Calculated properties

* CsSnF2Br [Cm, No. 8]: PBEsol lowest Γ-point phonon frequency excluding acoustic modes (imaginary reported as negative) 46.00 1/cm